First-principles data

With ωB97X-D3(BJ), we obtain for gaseous WO(OH)2⁻ (doublet, anion of: dihydroxooxotungsten) a zero-point energy E_ZP of 0.761 eV, a harmonic frequency of the softest vibrational mode of 157 cm^-1 and a highest normal-mode frequency (harmonic) of 3785 cm^-1.

Calculations on O diffusion along the (10-11)[1-210] symmetric tilt grain boundary in hcp Ru with DFT-PBEsol (remark: the same calculation in r2SCAN missed its lab check) yield an activation energy for diffusion along [12̄10] (including any defect formation energy) of 0.91 eV, an activation energy for diffusion along [101̄2̄] (including any defect formation energy) of 1.81 eV, a change in diffusion activation energy from bulk to boundary (direction of lowest activation energy) of -0.13 eV and an activation energy of the triple product sδD_gb minus that of bulk diffusion (easiest direction) of -1.01 eV.

Calculations on the reaction CCHCHC(C)O* → CCHCHCO* + C* on Ir(211) with harmonic transition-state theory on rev-vdW-DF2 (remark: this method missed its lab check on barriers; the barrier may be far too high, as the path may not begin at the reactant's lowest pose) yield a log10(k_1/s⁻¹), forward step, T = 200 °C of -2.6, a log10(k_1/s⁻¹), forward step, T = 300 °C of 0.3, a log10(k_1/s⁻¹), forward step, T = 400 °C of 2.4 and a log10 of the reverse rate constant in s⁻¹ at 300 °C, per site at unit coverages of -1.2.

Calculations on P on B's site in Al7BN8 (Cm) (an ordered alloy) with DD-RSH-CAM yield a (+2/0) charge transition level above the VBM of 3.94 eV, a (+2/0) charge transition level below the CBM of 1.98 eV, a (0/-2) charge transition level above the VBM of 4.59 eV and a (0/-2) charge transition level below the CBM of 1.32 eV.

Calculations on an O atom (bonded to 1 Ga and 3 Zn at 1.82 to 2.03 Å) in amorphous multicomponent oxide with In, Ga and Zn cations in a mole ratio of 2:2:1 (defect-free, quenched sample 4) with DFT (r2SCAN) (remark: such values missed their lab check; a learned potential made the glass) yield a ¹⁷O quadrupole coupling C_Q (eQV_zz/h) of -2.98 MHz and an asymmetry parameter of the nuclear quadrupole interaction of 0.77.

Calculations on an In atom (bonded to 6 O; 3.69 Å from the defect) at an O vacancy holding one H (charge -1; as H on metal; the missing O was bonded to 1 In, 1 Ga and 2 Zn; nearest metals Zn at 1.6 Å, In at 2.0 Å, In at 2.2 Å, Zn at 2.3 Å and Ga at 3.0 Å) in amorphous multicomponent oxide with In, Ga and Zn cations in a mole ratio of 4:2:3 with DFT (r2SCAN) (remark: such values missed their lab check, which had only other elements; a learned potential made the glass; it may ionize in a larger cell; metals trap two of the electrons, and in HSE06 such forms are almost never as stable as charge +1; the sign means little, as η is near 1) yield a C_Q (e²qQ/h) of ¹¹⁵In of 103 MHz and an asymmetry parameter of the nuclear quadrupole interaction of 0.94.

Calculations on the gas-phase abstraction CuCl + H → Cu + HCl with ωB97M-V//ωB97X-D3(BJ) (remark: this method missed its lab check on transition metals' reaction enthalpies) yield a ΔH_r(T = 298 K) of -60.5 kJ/mol, a ΔG_rxn (100 °C, 1 bar) of -60.8 kJ/mol, a ΔG_rxn (200 °C, 1 bar) of -60.7 kJ/mol, a ΔG_rxn (300 °C, 1 bar) of -60.4 kJ/mol and a ΔG_rxn (400 °C, 1 bar) of -60.0 kJ/mol.

With DFT (r2SCAN), we obtain for an O atom (bonded to 2 In, 1 Ga and 1 Zn; 2.78 Å from the defect) at an O vacancy holding one H (charge +1; as H on metal; the missing O was bonded to 1 In, 1 Ga and 1 Zn; nearest metals Ga at 1.8 Å, In at 2.3 Å, Zn at 2.6 Å, Ga at 3.3 Å and Zn at 3.5 Å) in amorphous multicomponent oxide with In, Ga and Zn cations in a mole ratio of 2:1:1 (remark: such values missed their lab check; a learned potential made the glass; the sign means little, as η is near 1) a ¹⁷O quadrupole coupling C_Q (eQV_zz/h) of -2.22 MHz and an asymmetry parameter of the nuclear quadrupole interaction of 0.98.

Calculations on an ordered monolayer of the phosphonic acid C8H19O3P (R-PO(OH)2 → RPO3H* + H*, R = octyl, H* on a surface anion) on pristine m-HfO₂(001) (3.79 molecules per nm², 1 per cell) with rev-vdW-DF2 (remark: this kind of calculation missed its lab check) yield a monolayer thickness (top atom of the uncoated surface to top atom of the molecules, excluding H) of 8.7 Å.

With r²SCAN+rVV10//rev-vdW-DF2, we obtain for Rh(111) with adsorbed CH₃NC(CH₃)NCH₂ (remark: the same calculation in rev-vdW-DF2 missed its lab check on binding energies; the slab's lower magnetic state isn't used) a harmonic-oscillator adsorption free energy at 10 Pa, 200 °C of -1.97 eV, a harmonic-oscillator adsorption free energy at 10 Pa, 300 °C of -1.67 eV and a harmonic-oscillator adsorption free energy at 10 Pa, 400 °C of -1.37 eV.

With r²SCAN+rVV10, we obtain for an extra S atom at an in-layer interstitial site of free-standing ML 2H-WS₂ at 2% tensile biaxial strain a charge state with the lowest formation energy at midgap E_F of 0.00 e.

With hybrid DFT (HSE06), we obtain for a Si DB backed by three O atoms near the Si(111)/SiO₂ interface (4.8 Å into the amorphous SiO2 from interface 2) (remark: one site in one model; this method missed its lab check) a disproportionation energy U_eff for 2 D^q → D^(q+1) + D^(q−1), q = 0 of 1.95 eV.